{"formula": "Ag3 Sn1(0001) surface", "sg": "P63/mmc, #194", "case": "film thickness 9.5 Å", "xc": "DFT-PBEsol", "remark": "doubtful", "work function [eV]": 4.5}